First-principles data

r2SCAN meta-GGA gives substitutional N on an O site near the amorphous HfO2/amorphous InGa3Zn2O8 interface (6.4 Å deep in the a-InGa3Zn2O8 layer measured from interface 1, bonded to 2 Ga and 1 In) (remark: one site in one model; shallow levels aren't counted) a thermodynamically stable charge state with EF at the valence band maximum of amorphous InGa3Zn2O8 of 1 e and a most stable charge state when EF lies at the CBM of a-InGa3Zn2O8 of -1 e.
r2SCAN meta-GGA predicts that interstitial O near the interface of amorphous Al2O3 on amorphous InGa3Zn2O8 (2.4 Å into the amorphous Al2O3 from interface 1, bonded to 3 Al + 1 O at charge 0, bonded to 4 Al at charge -2) (remark: one site in one model; shallow levels aren't counted) has a thermodynamically stable charge state with EF at the valence band maximum of amorphous InGa3Zn2O8 of 0.00 e and a most stable charge state when EF lies at the CBM of a-InGa3Zn2O8 of -2 e.